[LDA] La2PbSnO6 (space group R-3), -1% biaxial strain in the (0001) plane: calculated bandgap energy = 2.12 eV
[r2SCAN] ScInAlN₃ (space group Imm2, no. 44): hole conductivity effective mass (directional harmonic mean) = 0.522 m0
[PBEsol] Ge₅SiN₈ (space group Pm, no. 6), -0.5% [010] uniaxial strain: electron effective mass = 0.29 m0
[PW91] HfTi₂NbN₄ (space group P2/m, no. 10), 8 GPa: DOS within ~0.2 eV of EF = 0.417 states/eV per atom
[PET-MAD-S 1.6 (machine-learned potential)] Hf₂Nb₃N₅ (space group R3̄m, no. 166), 10 GPa: mean atomic volume = 10.8 Å³/atom
[r2SCAN+D3(BJ)] AlBNP (space group P6̄m2, no. 187), same cell size and shape as GaBNP: mean nearest-neighbour distance = 1.841 Å, average nearest-neighbor distance at the 3-coordinate Al site = 1.841 Å
[PBEsol] PbAs2O6 (space group P-31m): mean atomic volume = 12.8 Å³/atom
[PW91] NiTeSe (space group P3m1, no. 156), -1% [0001] uniaxial strain: mean atomic volume = 20.5 Å³/atom
[rigid-ion Morse (force field)] MgZn₅O₆ (space group Cm, no. 8), under biaxial strain of +0.8% in the (001) plane: mean atomic volume = 11.7 Å³/atom
[PBE] SnSi₃O₈ (space group C2/m, no. 12), +4.5% [100]/[010] shear strain: mean nearest-neighbour distance = 1.805 Å, shortest Si–X distance (X in the first shell) = 1.749 Å, largest Si–ligand distance in the first coordination shell = 1.916 Å
[Stillinger-Weber (force field)] Cd₂ZnS₃ (space group P3m1, no. 156): bulk modulus B = 74 GPa
[optB88-vdW] Y2Re4SiGeC2 (space group Amm2), at 6 GPa: DOS within ~0.2 eV of EF = 0.493 states/eV per atom
[PET-OMAD-S (machine-learned potential)] Nb₃Mo₃C₄ (space group P4mm, no. 99), 2.5 GPa: mean atomic volume = 11.9 Å³/atom
[PET-OMat-S (machine-learned potential)] HfTiNbN₃ (space group I4mm, no. 107): mean atomic volume = 10.9 Å³/atom
[PBE] BaHfAl₄ (space group F4̄3m, no. 216), under biaxial strain of +1% in the (111) plane: mean atomic volume = 21.5 Å³/atom
[LDA (VWN)] L12 Pt3Sn (space group Pm-3m), at 6 GPa: DOS within ~0.2 eV of EF = 0.292 states/eV per atom, average electron speed at the Fermi level = 3.184 10⁵ m/s